First-principles data

At the r2SCAN+rVV10+SOC level, YAgPb2S4 (space group P2/m) shows a formation energy of -1.07 eV/atom.
At the MACE-MPA-0 (machine-learned potential) level, La$_{4}$Sc$_{2}$O$_{9}$ (space group P-3m1, trigonal) shows a formation energy of -3.50 eV/atom.
At the MACE-MPA-0 (machine-learned potential) level, C$_{3}$Si$_{2}$ (space group I4$_{1}$/amd, tetragonal) shows a formation energy of 0.46 eV/atom.
According to GGA-PBEsol, CsC$_{4}$N$_{3}$ (space group P-1, triclinic) has a formation energy of 0.12 eV/atom.
At the MS2 level, TaVSi$_{2}$Sb$_{2}$ (space group P4mm, tetragonal) (remark: doubtful: it includes the strain energy of another functional's geometry) shows a formation energy of -0.30 eV/atom.
At the MS0 level, ZrNbSe4 (space group P2/m) (remark: doubtful: it includes the strain energy of another functional's geometry) shows a formation energy of -1.07 eV/atom.
According to GGA-PBEsol, K$_{2}$ZnSnTe$_{4}$ (space group I-42m, tetragonal) has a formation energy of -0.60 eV/atom.
At the GGA-PBEsol level, KHI2 (space group P63/mmc) shows a formation energy of -0.88 eV/atom.
At the MACE-MPA-0 (machine-learned potential) level, AgGeNO (space group Pmc2$_{1}$, orthorhombic) shows a formation energy of -0.50 eV/atom.
At the r2SCAN+SOC level, YLuZrP$_{3}$ (space group Cmcm, orthorhombic) shows a formation energy of -1.73 eV/atom.
According to vdW-DF3-opt1, zinc indium selenide (ZnIn$_{2}$Se$_{4}$) (space group P-42m, tetragonal) has a formation energy of -0.56 eV/atom.
According to r2SCAN meta-GGA, Cu4S3O (space group I-42m) has a formation energy of -0.28 eV/atom.